Computed values

Ca2ZrRuO6 (I4/m, tetragonal)
functional: WC
remark: doubtful: it includes the strain energy of another functional's geometry
E_form: -2.7 eV per atom